Within GGA-PBEsol, Sc3As2S [P-3m1] (+1.2% biaxial strain in the (0001) plane) is found to have a lowest optical phonon frequency at Γ (imaginary shown as negative) of 121.0 1/cm.